| crystal | symmetry | theory | result |
|---|---|---|---|
| tetragonal Lu2NiP2 | P-4m2, #115 | r²SCAN | cell volume per atom 18 A^3/atom |
| triclinic RhBi2 | P-1, #2 | optB86b-vdW | E_form -0.2 eV/atom |